First-principles data

When Lu2S2Te (P-3m1) is calculated with CAM-B3LYP, the calculated bandgap is 5.0 eV.
When Cs2SnCl3Br (I4mm) is calculated with evGW0@r2SCAN, the calculated bandgap is 3.0 eV.
When BaPdS₂ (Cmcm) is calculated with PBE0, the calculated bandgap is 2.2 eV.
We ran DFT-PBEsol on PtGe₆S₂Se₅ (C2/m) and found that its calculated bandgap is 0.0 eV.
We ran hybrid DFT (HSE06) on CaPb2Te3 (Immm) and found that its calculated bandgap is 1.6 eV.
We ran DFT-PBEsol on Ca₂SnZnO₄ (P2/m) (at a pressure of 16 GPa) and found that its calculated bandgap is 0.6 eV.
When YCuSi (P4/nmm) (at a pressure of 3 GPa) is calculated with AM05, the calculated bandgap is 0.0 eV.
When B₅P₂AsSb₂ (P1) (P1 configuration, 44% heteroatomic pairs) is calculated with DFT (r2SCAN), the calculated bandgap is 1.1 eV.